Calculated properties

## ordered Sn0.25Ge0.75Se0.5Te0.5 in Pm, No. 6
rev-vdW-DF2 results
cell parameter a: 4.481 Å
b lattice parameter: 4.128 Å
c lattice constant: 11.58 Å
density: 5.811 g/cm^3
average nearest-neighbor distance: 2.705 Å
β (conventional cell): 90.86 °

## Co6PtNi in P-6m2, No. 187, +1.6% [0001] uniaxial strain
GGA-PBEsol results
cell parameter a: 5.013 Å
c lattice constant: 4.096 Å
density: 11.31 g/cm^3
average nearest-neighbor distance: 2.458 Å
shortest Pt nearest-neighbour distance: 2.506 Å
maximum first-shell Pt–neighbour separation r_max: 2.545 Å